DFT results

| compound | system | method | remark | result |
|---|---|---|---|---|
| otherwise H-passivated (110) surface of Si | those unreacted Si-H bonds that were held in place (8 per cell) around the step SiH2Cl2(g) → SiHCl2* + H* (at two bonded surface atoms (bare Ge and bare Ge)), 1.3 nm² per periodic cell | finite-field PBEsol | not checked against measurements; the product may have lower forms; each bond is taken as a local mode | summed IR stretch intensity (after the step, E ⊥ surface) 42 km/mol |
| hydroxylated (001)-oriented monoclinic HfO2 surface with 7.6 × 10¹⁴ bridging OH/cm² | those unreacted O-H bonds that were held in place (5 per cell) around the step O-H* + SiMe3(NMe2) → O-SiMe3* + HNMe2, 1.1 nm² per periodic cell | finite-field PBEsol | not checked against measurements; each bond is taken as a local mode | combined infrared band strength of their stretches prior to the step, for polarisation normal to the surface 33 km/mol |